First-principles data

Crystal & Space group & System & Functional & Result \\
\hline
rubidium lead platinum oxide (Rb$_2$Pb$_2$Pt$_2$O$_7$) & P-1 & - & HSE06 & formation energy per atom -0.94 eV/atom \\
YRhIn2 & Cmcm & no spin & r2SCAN+rVV10 & cell volume per atom 21.4 A^3/atom \\